{"compound": "Nb at the bcc Mo Σ13 (431)[-111] symmetric tilt boundary", "system": "A = 1.01 nm² per solute", "method": "DFT (r2SCAN)", "remark": "this method missed its lab check", "solute segregation energy to the lowest-energy site from a substitutional site in bulk Mo (negative if bound) [eV]": -0.30}